AuInSe2 (gold indium selenide) [I-42m] by r2SCAN+rVV10 → highest lattice vibrational frequency 246 1/cm, highest long-wavelength LO phonon frequency ω_LO 239 1/cm, phonon band center 124 1/cm, first-moment Debye temperature 239 K, largest frequency gap in the phonon band structure 54 1/cm, zero-point energy 23.1 meV/atom